crystal & symmetry & system & method & remark & result \\
\hline
InMe3 adsorbed on bare NiSi(010), in the setting Pnma, whose b is the shortest axis & - & coverage 0.89 per nm², reacted: split into InCH3 (on Ni and Si) and 2 × CH3 (on Si), 2 In-C bonds opened & vdW-DF2 & not checked against measurements; the thin slab distorts; the surface is metastable, as it has a lower form; other products may be lower & reactive adsorption energy from the gas (negative if exothermic) -3.14 eV \\
the gas-phase ion-pair formation e⁻ + Ti(vinyl)Cl3 → Ti(vinyl)Cl2⁺ + Cl⁻ + e⁻ & - & - & r²SCAN-D4//ωB97X-D3(BJ) & not checked against measurements & thermochemical threshold energy at 0 K 8.33 eV \\
AlCo & Pm$\bar{3}$m, cubic & free-standing wire, 0.66 nm across and running along [110],, 12 atoms per repeat, as Al6Co6 & RPBE on rescaled PBEsol geometries & not checked against measurements & excess energy over the bulk crystal (0 K) 1.088 eV/atom; excess energy per nominal surface area (0 K) 2.46 J/m² \\
gas-phase reaction Ti(tBu)(NMe2)3 → Ti(NMe2)3 + tBu & - & - & PBE0-D3(BJ) & - & Ti-C distance to the leaving ligand in the reactant 2.153 Å; total Wiberg-Mayer bond order to the leaving ligand 0.69; relaxed force constant of the bond that breaks 159 N/m; Bader charge on the leaving ligand in the reactant -0.52 e; electronic dissociation energy to unrelaxed fragments 282 kJ/mol \\